First-principles data

orthorhombic In<sub>3</sub>P<sub>2</sub>Sb (Imm2) / MACE-MPA-0 (machine-learned potential) / frequency of the lowest Γ-point optical mode (negative values denote imaginary frequencies): 52.99 cm^-1
orthorhombic Mo<sub>2</sub>Si<sub>6</sub>Ti (C222) / LDA / volume per atom: 13.2 Å³/atom
orthorhombic ordered HfSe<sub>0.5</sub>S<sub>0.5</sub> (Imm2) / PBEsol / D(E) averaged from about 0.2 eV below to about 0.2 eV above E<sub>F</sub>: 0.074 states/eV per atom
trigonal CGe<sub>2</sub>Si (P3m1) / PBE / theoretical VBM–CBM gap: 0.00 eV
hexagonal Co<sub>9</sub>Mg<sub>5</sub>P<sub>7</sub> (P-6), -1% uniaxial strain along [0001] / LDA / D(E) averaged from about 0.4 eV below to about 0.4 eV above E<sub>F</sub>: 0.628 states/eV per atom
monoclinic N<sub>7</sub>Ti<sub>4</sub>V<sub>3</sub> (C2/m), +2% uniaxial strain along [100] / PBEsol / volume per atom: 9.0 Å³/atom
GeSb<sub>2</sub>Te<sub>4</sub>, freestanding sheet, +1% uniaxial strain in its plane, at right angles to a shortest lattice vector / rSCAN (remark: doubtful) / valence band maximum below the vacuum level: 4.74 eV
trigonal GeSe<sub>6</sub>Sn<sub>2</sub> (P-31m), -1.2% biaxial strain in the (0001) plane / rev-vdW-DF2 (remark: without LO-TO splitting) / maximum zone-center phonon frequency (no LO-TO splitting): 255 cm^-1
orthorhombic CaCdO<sub>4</sub>Zn<sub>2</sub> (Amm2), -1.5% biaxial strain in the (010) plane / PBEsol / volume per atom: 14.5 Å³/atom
tetragonal CaHf<sub>2</sub>MgP<sub>4</sub> (P4/mmm) / PBE / volume per atom: 19.4 Å³/atom
orthorhombic ordered Sn<sub>0.75</sub>Si<sub>0.25</sub>O<sub>2</sub> (Cmmm) / PBEsol / heat of formation: -1.97 eV per atom
tetragonal O<sub>6</sub>Pb<sub>2</sub>SnTi (P4/mmm) / mBJ (remark: doubtful) / hole effective mass (harmonic mean over directions): 0.595 m_e
tetragonal HfO<sub>8</sub>Si<sub>2</sub>Sn (I-4m2) / SevenNet-l3i5 (machine-learned potential) / G<sub>VRH</sub>: 90.68 GPa / isotropic Young's modulus in the Voigt–Reuss–Hill (VRH) scheme: 236.5 GPa / elastic constant C<sub>11</sub>: 367.3 GPa / elastic constant C<sub>12</sub>: 60.06 GPa / elastic constant C<sub>13</sub>: 140.4 GPa / elastic constant C<sub>33</sub>: 418.4 GPa
tetragonal ordered Ba<sub>0.5</sub>Sr<sub>0.5</sub>NbO<sub>3</sub> (P4/mmm) / MACE-MPA-0 (machine-learned potential) / volume per atom: 13.9 Å³/atom
rock-salt CCr / PBE / density ρ: 6.141 g/cm3 / average nearest-neighbor distance: 2.053 Å / a-axis length: 4.106 Å / mean bond length between the Cr site and its 6 nearest neighbours: 2.053 Å; vs observed: a = 4.03 Å (NaCl type)
trigonal BiCuPdSn (P3m1) / rev-vdW-DF2 / D(E) averaged from about 0.2 eV below to about 0.2 eV above E<sub>F</sub>: 0.409 states/eV per atom / avg. Fermi velocity v<sub>F</sub>: 9.160 10⁵ m/s